Re (P63/mmc), free-standing 2.95 nm thick (10-11) film, 28 atomic layers, both faces Re-terminated and cut 0.35 Å above the next layer
functional: PBEsol + non-self-consistent spin-orbit coupling on rescaled r²SCAN geometries
DOS at E$_{F}$: 0.765 states/(eV atom)

trigonal Ni$_{2}$Al$_{3}$ (#164), randomly placed interstitial O atoms, 6.0 per 100 lattice sites, begun near sites of Ni, with those atoms pushed between the sites instead
functional: r²SCAN on PBEsol geometries
remark: not fully relaxed
DOS at E$_{F}$: 0.29 states/(eV atom)

amorphous Ru65Zr35, melt-quenched
functional: LDA on PBEsol geometries
remark: a learned potential made the glass
density of states at the Fermi energy N(E$_{F}$): 0.94 states/(eV atom)

cubic ZrN (#225), free-standing 2.98 nm thick (100) film, 13-atomic-layer-thick film
functional: PBEsol on rescaled r²SCAN geometries
DOS at E$_{F}$: 0.316 states/(eV atom)

hexagonal VSi$_{2}$ (#180), free-standing 0.61 nm diameter [0001] nanowire, wire stoichiometry V$_{5}$Si$_{10}$, 15 atoms in the 1D unit cell
functional: DFT-r2SCAN
remark: partly reconstructed from the ideal cut; magnetic here, unlike the bulk, perhaps spuriously; functionals differ widely on its moments; its moments gain little, and may vanish with more k-points
DOS at E$_{F}$: 0.274 states/(eV atom)

NbSi2 (P6222), free-standing 0.58 nm diameter [10-10] nanowire, 15 atoms per repeat, as Nb5Si10
functional: PBEsol + non-self-consistent spin-orbit coupling on rescaled r²SCAN geometries
remark: partly reconstructed from the ideal cut
DOS at E$_{F}$: 0.521 states/(eV atom)

structurally amorphous W$_{54}$Si$_{36}$C$_{10}$, melted and then quenched
functional: LDA on PBEsol geometries
remark: a learned potential made the glass
density of states at the Fermi energy N(E$_{F}$): 0.47 states/(eV atom)

tetragonal Al$_{3}$Hf (#139), free-standing 0.79 nm diameter [110] nanowire, D0₂₂ structure, 16 atoms per repeat, Al$_{12}$Hf$_{4}$
functional: PBEsol on rescaled r²SCAN geometries
remark: run without spin, though it may be magnetic
DOS at E$_{F}$: 0.430 states/(eV atom)

tetragonal TiAl (#123), free-standing 1.27 nm diameter [001] nanowire, indices of the four-atom cell, 32 atoms per repeat, Al$_{16}$Ti$_{16}$
functional: DFT-r2SCAN
remark: magnetic here, unlike the bulk, perhaps spuriously
DOS at E$_{F}$: 0.481 states/(eV atom)

CuAl2 (I4/mcm), free-standing 0.8 nm thick (100) film, 8 atomic layers, both faces Al-terminated and cut 1.09 Å above the next Al layer, with 3.5 O atoms/nm² adsorbed in an ordered layer on the top face
functional: PBEsol on rescaled r²SCAN geometries
remark: partly reconstructed from the ideal cut
DOS at E$_{F}$ per conductor atom: 0.273 states/(eV atom)

PtAl (P213), free-standing 3.1 nm thick (110) film, 54 atomic layers, both faces Al-terminated and cut 0.65 Å above the next Al/Pt layer
functional: RPBE on rescaled r²SCAN geometries
DOS at E$_{F}$: 0.249 states/(eV atom)

cubic Ta (#229), randomly placed Mo atoms on Ta sites, 6.0 defects per 100 lattice sites
functional: r²SCAN on PBEsol geometries
DOS at E$_{F}$: 1.1 states/(eV atom)

TiSi2 (Fddd), free-standing 2.98 nm thick (001) film, with a the shortest axis and c the longest, 14 atomic layers, with 5.1 H atoms/nm² adsorbed in an ordered layer on the top face
functional: RPBE on rescaled r²SCAN geometries
DOS at E$_{F}$ per conductor atom: 0.440 states/(eV atom)

cubic PtAl$_{2}$ (#225), free-standing 1.46 nm thick (110) film, 7-atomic-layer-thick film
functional: RPBE on rescaled r²SCAN geometries
DOS at E$_{F}$: 0.432 states/(eV atom)

Cu (Fm-3m), randomly placed F atoms on Cu sites, 12.0 per 100 lattice sites
functional: LDA on PBEsol geometries
remark: the lattice partly rebuilt itself on relaxing
DOS at E$_{F}$: 0.26 states/(eV atom)

structurally amorphous Ru$_{60}$Al$_{15}$C$_{25}$, melted and then quenched
functional: LDA on PBEsol geometries
remark: some light atoms bonded to each other; not fully relaxed; a learned potential made the glass
density of states at the Fermi energy N(E$_{F}$): 0.70 states/(eV atom)